Computed values

Zn_Al at the 180° (101̄0) domain wall in wurtzite AlN, the zigzag inversion boundary IDB*, charge -1, one defect per 185 Å² of wall / r²SCAN+rVV10 / distance from Zn to its nearest bonded neighbor at the lowest-energy domain-wall site 1.98 angstrom / Bader partial charge of the zinc atom at its most favorable site at the domain wall 1.09 e / shortest bond length of Zn in the energetically favored domain 2.01 angstrom / QTAIM (Bader) net charge of Zn in its favored domain 1.09 e